Computed values

r²SCAN+rVV10//rev-vdW-DF2 predicts that an adlayer of iPr-amd on Ni(111) (1.32 nm² cell, iPr-amd: N,N'-diisopropylacetamidinate) (remark: not checked against measurements; the surface itself rearranges; at best metastable in rev-vdW-DF2; a forced packing, past saturation; its magnetic state may differ from rev-vdW-DF2's) has a mean formation energy per adsorbate (3.0 per nm², against CH4(g), NH3(g) and H2(g)) of 8.18 eV.
HSE06 hybrid DFT gives the Si_2Ge≡Si• center near the nitrided SiO2/Si0.75Ge0.25(110) interface (Si0.75Ge0.25 strained to match Si) (0.7 Å into the Si0.75Ge0.25 from interface 1, Fermi level at the VBM of Si0.75Ge0.25, against H2 molecules) (remark: one site in one model; not checked against measurements) a formation energy from the H-passivated site (charge +1) of 1.27 eV, a formation energy from the H-passivated site (charge 0) of 1.16 eV and a formation energy from the H-passivated site (charge -1) of 1.84 eV.
detailed balance with unit sticking on RPBE//rev-vdW-DF2 gives HCOOH adsorbed on the Mo (321) facet (remark: the same calculation in rev-vdW-DF2 missed its lab check on binding energies) a log10 of the desorption rate constant in s⁻¹ (200 °C) of 6.3, a log10 of the desorption rate constant in s⁻¹ (300 °C) of 8.2 and a log10 of the desorption rate constant in s⁻¹ (400 °C) of 9.5.
ωB97M-V/SMD//B3LYP-D4 predicts that the intermediate in the aqueous cleavage of the Si-C bond of Si(CH2SiH3)2F-CH2SiH3 (a cluster model of SiC or SiCO) by HF (3 further explicit waters, etchant at 1 mol/L, associative path; at this point: adduct) has a Si-C Wiberg bond order (bond to the leaving group) of 0.80, an intrinsic atomic orbital charge on the central Si of 1.59 e and an intrinsic atomic orbital charge on the leaving C of -1.07 e.
ωB97M-V/SMD//B3LYP-D4 with 12 explicit outer waters gives the aqueous species Zn(H2O)6²⁺ (singlet octahedral complex) a mean total intrinsic atomic orbital charge on the outer waters of 0.55 e.
rev-vdW-DF2//r²SCAN+rVV10 predicts that the reaction O-Hf(C5H5)(NMe2)2* + NH3 → O-Hf(C5H5)(NH2)(NMe2)* + HNMe2 (co-reactant's ligand exchange; following O-H* + HfCp(NMe2)3 → O-Hf(C5H5)(NMe2)2* + HNMe2; the grafted Hf is bonded to one O of the surface) on α-cristobalite SiO2(101) with 4.9 single Si-OH groups per nm² (slab model with a 1.63 nm² lateral cell) (remark: r2SCAN+rVV10 missed its lab check on barriers; a higher saddle may lie on the way; a lower path may exist) has an activation barrier (from the adsorbed state) of 1.20 eV and a transition-state energy (relative to the separated reactants) of 0.51 eV.
r²SCAN + Boltzmann transport with a constant mean free path predicts that AsPtSr [P63/mmc] (after r2SCAN structural relaxation) (remark: this method missed its lab check; so anisotropic that a polycrystal's value can lie far from the mean) has an ordinary weak-field Hall coefficient at 295 K (negative if electron-like) (field along a) of 5.26 ×10⁻¹⁰ m³/C, an ordinary weak-field Hall coefficient at 295 K (negative if electron-like) (field along c) of 4.96 ×10⁻¹⁰ m³/C and an ordinary weak-field Hall coefficient at 295 K (negative if electron-like) (averaged over directions) of 5.16 ×10⁻¹⁰ m³/C.
r²SCAN+rVV10 predicts that atomic Cl adsorbed on θ-TaN(0001), with a full layer of NH in the places of the next N (adsorbate surface density 1.12 × 10¹⁸ m⁻²) (remark: an idealized termination) has a net Bader charge on the adsorbate of -0.76 e, a work function change on adsorption of 2.42 eV and a magnitude of the adsorbate's Hirshfeld spin moment of 0.02 μB.
HSE06 (partly with r²SCAN force constants) + T-matrix and Boltzmann transport predicts that a gold substitutional in carbon [Fd-3m] (defect density 1e20 cm-3, -1 charge state, 2 unpaired spins, electron-phonon scattering not included) (remark: the same calculation in r2SCAN missed its lab check on dopants that give free carriers; leaves out scattering by the defect's spin or reorientation; rough, as its spin state depends on the k-points) has a mean phonon-defect scattering rate from the mass change alone (4 THz) of 31 ns⁻¹, a mean phonon-defect scattering rate from the mass change alone (6 THz) of 1600 ns⁻¹, a mean phonon-defect scattering rate from the mass change alone (8 THz) of 230 ns⁻¹, a mean phonon-defect scattering rate from the mass change alone (12 THz) of 75 ns⁻¹, a mean phonon-defect scattering rate from the mass change alone (16 THz) of 55 ns⁻¹ and a mean phonon-defect scattering rate from the mass change alone (24 THz) of 75 ns⁻¹.
r2SCAN meta-GGA gives interstitial Zr in diamond cubic Si [Fd-3m] (in its lowest form at each charge) (remark: the spin is unsure) a relaxation volume (charge 0) of 13.5 Å³, a slope of the formation energy with tensile biaxial strain in the (001) plane (charge 0) of -103 meV/%, a slope of the formation energy with tensile strain under uniaxial stress along [110] (charge 0, minimum over orientations) of -50 meV/% and a slope of the formation energy with tensile strain under uniaxial stress along [110] (charge 0, maximum over orientations) of -47 meV/%.
r²SCAN ΔSCF on r²SCAN+rVV10 geometries gives a surface N atom (bonded to 3 Ti, and to Hf of the adsorbate; level with the adsorbate-free surface's top heavy atom) beside the adsorbed product of the step N-H* + Hf(NMe2)4 → N-Hf(NMe2)3* + HNMe2 on NH/TiN(111) (1 ML, bulk-continuation N sites) (adsorbed at a surface density of 1.08 × 10¹⁴ per cm²) (remark: its lab check passed, but had no case like this; an idealized termination; the product may have lower forms) a core-level N 1s binding energy (from the Fermi level, calibrated to one measured line) of 395.88 eV, a core-level N 1s binding-energy shift (relative to the substrate's own line) of -1.34 eV, an initial-state part of the N 1s shift (relative to the substrate's own line) of -1.34 eV and a final-state (screening) part of the N 1s shift (relative to the substrate's own line) of 0.00 eV.
r2SCAN meta-GGA gives MoSi2-type PdZr2 (after r2SCAN structural relaxation) a ballistic conductance per area (across the (001) plane) of 0.547 ×10¹⁵ S/m², a ballistic conductance per area (across the (100) plane) of 0.609 ×10¹⁵ S/m², a ballistic conductance per area (across the (110) plane) of 0.595 ×10¹⁵ S/m², a ballistic conductance per area (across the (101) plane) of 0.604 ×10¹⁵ S/m² and a ballistic conductance per area (across the (111) plane) of 0.594 ×10¹⁵ S/m².
PBEsol on HSE06 geometries predicts that a nitrogen dopant on an oxygen site neighboring zinc on the gallium site in indium gallium zinc oxide [P2/m] (Ga and Zn ordered in rows, charge +1, spin 1/2, on the O site with 2 Ga and 2 Zn at a mean 1.99 Å, about Cs symmetry, nucleus: Zn with 4 O at 1.98 to 2.20 Å and 1 N at 2.20 Å, 2.2 Å from the atom with the most spin, mean of 2 alike) (remark: this charge is never the stable one; the isotropic part lacks core polarization) has an isotropic ⁶⁷Zn hyperfine coupling a of 14.5 MHz and an axial ⁶⁷Zn hyperfine coupling b (A∥ = a + 2b) of 4.41 MHz.
rev-vdW-DF2 on r²SCAN+rVV10 geometries gives the reaction Ti-O + H2O → Ti-OH + H-O of one molecule with one Ti-O bond in a-TiO2 (for one 1.88 Å Ti–O bond chosen for its low-energy transition state, attacked Ti coordinated by 5 O, leaving O by 3 Ti, Ti–O–Ti angles 101° and 127° to that bond) (remark: barely checked against measurements; a learned potential made the glass; other bonds change too; probably about 0.2 eV too low, to judge by coupled cluster on molecules; the search is unsure in glasses with a metal; the attacked bond doesn't fully break) a transition-state energy (relative to the free gas and the empty glass) of -0.11 eV and an activation barrier (from the molecule's lowest state beside the bond) of 0.69 eV.
r²SCAN + T-matrix and Boltzmann transport predicts that a beryllium dopant on an aluminum site in aluminium nitride (net charge -1 per defect, number density 1 x 10^20/cm^3, scattering by free charge carriers excluded) (remark: this method missed its lab check on dopants that give free carriers; the defect's scattering is probably a little low) has a mean phonon-defect scattering rate from the force-constant change alone (2 THz) of 0.050 ns⁻¹, a mean phonon-defect scattering rate from the force-constant change alone (3 THz) of 0.34 ns⁻¹, a mean phonon-defect scattering rate from the force-constant change alone (4 THz) of 1.4 ns⁻¹, a mean phonon-defect scattering rate from the force-constant change alone (6 THz) of 12 ns⁻¹, a mean phonon-defect scattering rate from the force-constant change alone (8 THz) of 58 ns⁻¹ and a mean phonon-defect scattering rate from the force-constant change alone (12 THz) of 110 ns⁻¹.
r2SCAN meta-GGA predicts that a carbon dopant on an aluminum site neighboring a zinc dopant on an aluminum site in α-aluminum(III) oxide [R-3c] (charge 0, C1 symmetry, local vibrational mode: the 3rd highest of 3, mostly of atoms other than the defect's C) has a share of the mode's kinetic energy (on an O 1.32 Å from the defect's C) of 0.35, a share of the mode's kinetic energy (on an O 1.30 Å from the defect's C) of 0.32 and a share of the mode's kinetic energy (on an O 1.27 Å from the defect's C) of 0.30.